Simulation summary

the post-reaction complex of the gas-phase protolysis Zr(N(CH$_{3}$)$_{2}$)4 + HCOOH → Zr(N(CH$_{3}$)$_{2}$)3(HCOO) + HN(CH$_{3}$)$_{2}$ (singlet state) was studied in ωB97X-D3(BJ), where its d(Zr–N) for the bond broken by the reaction equals 2.53 Å, its Zr-N Mayer bond order (bond broken by the reaction) equals 0.23, its d(H–O) for the bond broken by the reaction equals 2.67 Å, its H-O Mayer bond order (bond broken by the reaction) equals 0.00, its r_Zr–O (bond formed during the reaction) equals 2.29 Å and its MBO of the Zr–O bond that forms in the reaction equals 0.88.
a shorted metal-ferroelectric-metal structure of Pca2_1 Hf$_{0.5}$Zr$_{0.5}$O$_{2}$(001) with W-terminated WN(0001) as top and bottom electrodes (8 cation layers thick, ordered alloy, NiAs-type WN strained to match the film, abrupt interfaces, single domain, polarization relative to cubic fluorite) was studied in PBEsol on r2SCAN+rVV10 geometries (remark: the same calculation in r2SCAN+rVV10 missed its lab check; the electrode is strained by up to 7.2%; sensitive to spin; includes any change in the interface's bonding), where its change in the interfacial barrier E$_{C}$ − E$_{F}$ on ferroelectric switching (P away from minus toward the electrode) equals -0.15 eV.
Within DFT-r2SCAN, V in fcc Cu at the Σ = 11 symmetric tilt boundary, GB plane (113), rotation axis [1$\bar{1}$0] (one solute per 0.85 nm² of boundary area) (remark: this method missed its lab check) is found to have a lowest segregation energy, referenced to a substitutional site in bulk Cu (negative values favour segregation) of -0.10 eV.
Within RPBE, pseudomorphic Ti on clean cubic TaN(100) (remark: the same calculation in r2SCAN+rVV10 missed its lab check on wetting; depends on the slab's thickness, as the crystal is unstable; a layer relaxed to another structure in this method; includes a change of the substrate itself; a soft, vacancy-free slab, unlike the real crystal) is found to have a formation energy per atom of monolayer 2 relative to the unstrained bulk metal of -0.14 eV.
An ordered monolayer of the phosphonic acid C11H23O3P (R-PO(OH)2 → RPO3H* + H*, R = undec-10-enyl, H* on a surface anion) on clean AlN(10$\bar{1}$0) surface was studied in optB88-vdW on rev-vdW-DF2 geometries (remark: not checked against measurements; a small difference, which magnifies errors; at one density or more, protons moved, so the layer isn't quite the equation's product), where its reaction energy per additional molecule as coverage goes from 2.59 to 3.24 nm⁻² (negative if favourable) equals -8.1 eV.
Brittle cleavage parallel to the (110) crystallographic plane of RuTi (Pm$\bar{3}$m) (separated between two adjacent mixed Ru–Ti layers, originally 2.17 Å apart) was studied in DFT-r2SCAN, where its cohesive stress at a rigid separation of 1.4 Å equals 22.7 GPa, its cohesive stress at a rigid separation of 1.9 Å equals 13.3 GPa, its cohesive stress at a rigid separation of 2.6 Å equals 5.53 GPa and its cohesive stress at a rigid separation of 3.6 Å equals 1.40 GPa.
Within rev-vdW-DF2, atomic P on the Si-terminated C49-TiSi2(021) surface (axes a < c < b, 1.2 P atoms/nm², most stable site) (remark: the real surface would probably be partly covered by its own adatoms) is found to have a vertical position of P above the clean surface's outermost atoms of 1.00 Å, a shortest P–Si distance of 2.19 Å and a net charge on phosphorus (Bader partitioning) of -1.16 e.
Within RPBE//rev-vdW-DF2, Ir(CH$_{2}$CHCH$_{2}$)$_{3}$ adsorbed on Ir(111) with a precoverage of 5.6 CO nm⁻² (lateral cell area: 1.61 nm²) (remark: the same calculation in rev-vdW-DF2 missed its lab check on clean surfaces; it binds differently on the clean surface) is found to have a coverage-induced change in adsorption energy from the clean surface (positive if weaker) of 0.39 eV.
Within DFT-HSE06, an O atom (bonded to 2 Al at 1.76 to 1.84 Å and 1 Ga at 1.80 Å; 2.8 Å from the defect's centre; 0.2 Å into the amorphous Al2O3 from the interface) at an O vacancy with added F (charge +1; 1.2 Å into the amorphous In3GaZn2O8 from the interface) in a stack of amorphous Al2O3 on amorphous In3GaZn2O8 (remark: one small model of the interface) is found to have a ground-state intrinsic atomic orbital (IAO) charge on the oxygen atom of -0.84 e.
Ce replacing Ga (Ce$_{Ga}$) in ordered Ga$_{0.125}$Al$_{0.875}$N (Cm) (ordered alloy) was studied in r2SCAN with HSE06 band edges (remark: not checked against measurements), where its ZPL (h⁺ capture at q = 0) equals 2.92 eV, its Franck-Condon shift d$_{FC}$ for capture of a hole by a center of charge 0 equals 0.54 eV, its mean energy of the phonons coupled to hole capture by a centre of charge 0 equals 85 meV, its lower bound on the electron–phonon coupling strength (Huang–Rhys S) for hole capture at defect charge 0 equals 6.4, its classical barrier for nonradiative hole capture in charge state 0 equals 2.58 eV and its 300 K emission peak width (FWHM) for capture of a VBM hole by the 0 charge state equals 0.53 eV.
the gas-phase ligand exchange Ti(CH3)Cl3 + Al(N(CH3)2)3 → Ti(N(CH3)2)Cl3 + Al(N(CH3)2)2(CH3) was studied in transition-state theory with Eckart tunneling on ωB97M-V//ωB97X-D3(BJ) (remark: not checked against measurements; overstated, as the saddle lies below the reactants; the pair may be trapped as a complex), where its common logarithm of the limiting high-pressure reaction probability per collision at 100 °C equals -6.9, its common logarithm of the limiting high-pressure reaction probability per collision at 200 °C equals -7.1, its common logarithm of the limiting high-pressure reaction probability per collision at 300 °C equals -7.2 and its common logarithm of the limiting high-pressure reaction probability per collision at 400 °C equals -7.2.
the exit-channel complex of the protolysis Pt(OH)F$_{5}$(g) + H$_{2}$O(g) → Pt(OH)$_{2}$F$_{4}$(g) + HF(g) (triplet spin state) was studied in ωB97X-D3(BJ), where its d(Pt–F) for the bond broken by the reaction equals 3.33 Å, its Pt-F Mayer bond order (bond broken by the reaction) equals 0.03, its d(H–O) for the bond broken by the reaction equals 2.57 Å, its H-O Mayer bond order (bond broken by the reaction) equals 0.00, its r_Pt–O (bond formed during the reaction) equals 1.99 Å and its MBO of the Pt–O bond that forms in the reaction equals 0.68.
an N dangling bond (backed by two Ga and one Al) with added F near the interface of Si3N4 on the polar faces of Al0.25Ga0.75N (1.1 Å into the Al0.25Ga0.75N from interface 2, the N face, (000-1), of Al0.25Ga0.75N against Si3N4) was studied in HISS (remark: one site in one model; the site was built around H, so may be tight; a lower structure may be missing; the passivant doesn't stay bonded at the defect; the defect moves or rebonds away from this site; not checked against measurements), where its binding energy with respect to atomic F (positive = exothermic binding), q = -1 → -1 equals 2.30 eV, its E$_{bind}$(F) (isolated-atom reference, exothermic positive, E$_{F}$ at midgap of Al$_{0.25}$Ga$_{0.75}$N) equals 2.30 eV and its binding energy relative to an isolated F atom with the Fermi level at the conduction band minimum of Al$_{0.25}$Ga$_{0.75}$N (positive = bound) equals 4.45 eV.
CH$_{3}$C(CH$_{2}$)CH$_{3}$ adsorbed on the Al-terminated Ni$_{2}$Al$_{3}$(10$\bar{1}$1) surface was studied in r2SCAN+rVV10//rev-vdW-DF2 (remark: the same calculation in rev-vdW-DF2 missed its lab check), where its chemisorption or physisorption energy (negative if bound) equals -1.55 eV and its formation energy referenced to gas-phase CH$_{4}$ and H$_{2}$ equals 2.15 eV.
An ordered monolayer of the phosphonic acid C10H6F17O3P (R-PO(OH)2 → RPO3H* + H*, R = 1H,1H,2H,2H-perfluorodecyl, H* on a surface anion) on bare m-ZrO$_{2}$(001) surface (molecules packed at 2.48 per nm², 2 to a cell) was studied in BEEF-vdW on rev-vdW-DF2 geometries (remark: not checked against measurements; the surface may rebuild to a lower form; protons moved, so the layer isn't quite the equation's product; includes a rearrangement of the surface), where its ΔE$_{rxn}$ per molecule (vs uncoated surface + gas, negative if favourable) equals -3.51 eV.
Within DD-PBE0 on HSE06 geometries, the La-Li pair (La$_{Hf}$–Li$_{i}$) in baddeleyite-type HfO$_{2}$ (+2 charge state, S = 1, near-C1 symmetry) is found to have a total spin population on the Hf atoms of -0.06 electrons, a total spin population on the La atoms of 0.04 electrons, a total spin population on the Li atoms of -0.01 electrons and a total spin population on the O atoms of 2.02 electrons.